Computed values

At the MS2 level, Ga5AlN4P2 (Cm) (+1% biaxial strain in the (001) plane) shows an energy relative to the unstrained structure of 2.021 meV atom⁻¹ and a mean in-plane stress σ$_∥$ (positive = tensile) of 2.369 GPa.
According to PBE+D3(BJ), ordered GaP$_{0.4}$As$_{0.6}$ (R3m, no. 160) ([11$\bar{2}$0] axis strained uniaxially by +2.25%) has an orientationally averaged effective hole mass (harmonic average) of 0.118 mₑ.
At the rev-vdW-DF2 level, CuBS$_2$ (Amm2, no. 38) shows a D(E) averaged from about 0.4 eV below to about 0.4 eV above E$_F$ of 0.150 states/eV per atom.
At the PET-OMAD-S (machine-learned potential) level, TlBi$_2$ (P6/mmm, no. 191) shows a bulk modulus B$_0$ of 45 GPa.